- H-terminated Si(110) (initially one H per surface Si) with 9.6 H atoms per nm² replaced by F, recoil ejection of SiF from the surface, SiF recoiling as a unit along the outward normal, bound to the surface by 3 Si–Si bonds, its Si initially 1.34 Å below the uppermost atom, 1.25 nm² supercell at 0 K: r²SCAN (remark: Bader's method divides the host's own bonds unreliably) pre-recoil Bader charge Q$_{B}$ of the Si that receives the kick 0.80 e, mean Bader charge on the bonded Si neighbors before the kick 0.63 e